First-principles data

optB88-vdW//rev-vdW-DF2 gives the reaction Ir(C2H4)2(acac)* → Ir(C2H4)(acac)* + C2H4* on Ir(111) precovered with 23.0 B per nm² (1.61 nm² cell, acac: acetylacetonate) (remark: the same calculation in rev-vdW-DF2 missed its lab check on clean surfaces' barriers; the layer has a lower arrangement that the search missed; the search may have missed a lower arrangement of the layer; DFT didn't follow the whole path) an Ea from the adsorbed reactant of 0.89 eV and an apparent activation barrier, referenced to the gas-phase reactant of -1.85 eV. RPBE//rev-vdW-DF2 gives the reaction Sc(cyclo[CCHCHCHCH])Cp2* → ScCp2* + cyclo[CCHCHCHCH]* on Sc/Si-terminated ScSi(010) (axes c < a < b) (remark: an adsorbate's ring lies on the surface, and has nearly left its metal; the saddle has no imaginary mode on a rigid slab; the barrier may be too low, as DFT didn't follow the whole path) an Ea from the adsorbed reactant of 0.67 eV.